DFT results

At the r²SCAN with hybrid band edges level, Ge0.7Ta0.3O2.15/Ge (remark: a learned potential made the glass; this method failed its lab check) shows an electron tunneling barrier of 1.732 eV and a hole tunneling barrier of 4.478 eV.

At the r²SCAN level, the HfO2/CoMo interface (remark: a learned potential made the glass) shows a Φm of the separated electrode of 4.127 eV and an unrelaxed work of adhesion of 2.607 J/m2.

According to dielectric-dependent PBE0, P0.8Hf0.2O1.75N0.44/3C-SiC (remark: a learned potential made the glass; this method failed its lab check) has a calculated electronic band gap of the insulating layer of 7.768 eV.

At the r²SCAN+rVV10 level, a TiSb2(110)/AlN(11-20) stack (remark: this method failed a lab check: work of separation) shows a work of interfacial separation of 1.20 J/m2.

According to r²SCAN, GdSi in contact with Si(100), with interfacial Pt has an interface energy per unit area of 0.48 J/m2.

According to r²SCAN+rVV10 with HSE06 band edges, a tetragonal MoO2(101)/CaI2(0001) stack (remark: this method failed a lab check: a barrier's change between two metals on one substrate) has an n-type Schottky barrier height of 0.70 eV and a p-type Schottky barrier height of 3.58 eV.

At the r²SCAN level, ErS on GaN(0001) shows an interface energy per unit area of 0.50 J/m2.

According to r²SCAN+rVV10 with HSE06 band edges, tetragonal HfO2(101) grown on Cu3AsS4(010) has a valence band offset ΔEv (positive if lower in Cu3AsS4) of -2.97 eV and a conduction band offset ΔEc (positive if lower in Cu3AsS4) of 2.37 eV.

According to r²SCAN+rVV10 with HSE06 band edges, P63/mmc Zr2InN(0001) on R-3c Ga2O3(0001) (remark: this method failed a lab check: a barrier's change between two metals on one substrate) has an n-type Schottky barrier height of 0.55 eV and a p-type Schottky barrier height of 4.08 eV.

According to r²SCAN+rVV10 with HSE06 band edges, ZrS2 on PtSe2 (remark: this method failed a lab check: barrier for holes) has a valence band offset ΔEv (positive if lower in ZrS2) of 1.060 eV.

According to r²SCAN+rVV10, Ta(110) on ThO2(111) (fluorite structure) has a vertical distance across the interface of 1.81 angstrom.

According to r²SCAN+rVV10 with HSE06 band edges, LaCrO3(001) grown on CaTiO3(001) has a valence band offset ΔEv (positive if lower in CaTiO3) of 1.10 eV and a conduction band offset ΔEc (positive if lower in CaTiO3) of 1.58 eV.